Within HSEsol, Sc16Ge7BSe32 (P-43m) is found to have a density of 4.60 g/cm³ and an energy above competing phases of 132 meV/atom.
A dilute Zn dopant in hexagonal NbB2 was studied in r2SCAN, where its heat of solution of Zn equals 1.66 eV, its heat of solution of Zn at saturation equals 1.66 eV and its change of volume by one atom of Zn equals -0.7 Å³.
Within r2SCAN, Pr2NbO4(AsO4) (I-4m2) is found to have a volume of 15 Å³/atom.
Within r2SCAN, HfZrIr (Fmmm) is found to have a density of 12.72 g/cm³, an energy above competing phases of 66 meV/atom, a cohesive energy of 7.14 eV/atom and a states at Fermi level of 0.79 per eV per atom.
Within r2SCAN, LaMo2Si2C (P4/mmm) is found to have a volume of 16 Å³/atom.
Within r2SCAN, CrPd8 (I4/mmm) is found to have a largest atomic moment of 3.18 μB, a magnetisation of 0.00 T, a size of the spin polarisation at Fermi level of 0.00 % and a lead of parallel spins over the best other order of -20 meV per magnetic atom.
Within r2SCAN, Y3Ni13B2 (P6/mmm) is found to have a bulk modulus of 170 GPa.
Bi2ZnO4 (P4/ncc) was studied in r2SCAN, where its bulk modulus equals 52 GPa.
BaHfN2 (P4/nmm) was studied in r2SCAN+rVV10, where its volume equals 18 Å³/atom.
Within r2SCAN, Ag2TiO3 (C2/c) is found to have a depth of the self-trapped electron's level of 1.02 eV, an electron self-trapping energy of 0.08 eV and a self-trapping energy of an electron on a metal or metalloid of 0.08 eV.
Within r2SCAN, the (110) facet of Zr3WN6 (Ia-3) is found to have a surface energy of 1.5 J/m2.
Fe5Al6 (I4/mmm) was studied in BEEF-vdW, where its magnetic moment equals 0.0 μB/atom.